r²SCAN on HSE06 geometries run on zinc-blende gallium arsenide, vacancy-B pair (VAs–BGa), charge 0, spin 1/2, about Cs symmetry, nucleus: As with 4 Ga at 2.45 to 2.46 Å, 5.87 Å from the atom with the most spin (remark: this charge is never the stable one) finished: quadrupole coupling eQVzz/h of ⁷⁵As = 9.69 MHz, net spin on the atom (in its Voronoi cell) = 0.021 electrons